tetragonal strontium titanate, point defect Os_Ti, charge +3, spin 1/2, about C1 symmetry, nucleus: Os with 6 O at 1.82 to 1.89 Å, part of the defect and with the most spin | r2SCAN on HSE06 geometries (remark: some of the distortion may be the host's own) | Voronoi atomic spin population ρ: 0.562 electrons
a-InZnO (In:Zn = 1:1), O atom (bonded to 1 In and 3 Zn; 3.91 Å from the defect) at an O vacancy holding two H (charge +2; as one H on metal and a hydroxyl; the missing O was bonded to 3 In and 1 Zn; nearest metals Zn at 1.8 Å, In at 2.2 Å, In at 2.3 Å, In at 2.8 Å and In at 3.0 Å) | LAK on r2SCAN geometries (remark: such values missed their lab check; a learned potential made the glass) | NQCC C_Q for ¹⁷O: -2.70 MHz
HZO in Pc, no. 7, C_O–Sc_Hf pair, polar orthorhombic phase, Hf and Zr in alternate (001) planes, charge 0, spin 1/2, on the O site with 2 Hf and 1 Zr at a mean 2.11 Å, about C1 symmetry, nucleus: O with 2 Hf at 2.10 to 2.22 Å and 2 Zr at 2.12 to 2.34 Å, 4.64 Å from the atom with the most spin | r2SCAN on HSE06 geometries (remark: this charge is never the stable one; in a test radical the isotropic part was over 25% off the all-electron value) | a_iso(¹⁷O): -7.05 MHz | A_dip(¹⁷O) (A∥ = A_iso + 2A_dip): -1.52 MHz
[WO2(H3SiO4)2(OH)]⁻(aq), distorted trigonal bipyramidal, singlet, ligand bound by 2 O, protonated at O ×6; ligand, in any protonation state: silicate | ωB97M-V/SMD//B3LYP-D4 with no outer waters | W IAO atomic charge: 2.12 e | mean IAO group charge of a coordinated H3SiO4 unit: -0.57 e | average IAO charge per oxo ligand: -0.76 e | IAO fragment charge of the hydroxido ligand: -0.45 e | maximum hydrogen IAO charge: 0.431 e